A neutral Si vacancy (site 1 of 3) in MoSi3C4 (space group P3m1) (32-atom cell, from the pure elements) was studied in PBE, where its formation energy E_f equals 6.4 eV.
A neutral Ga-on-As antisite (site 2 of 4) in Ga5As4Sb (space group Cm) (30-atom cell, from the pure elements) was studied in PET-OMAD-S (machine-learned potential), where its formation energy E_f equals 1.7 eV.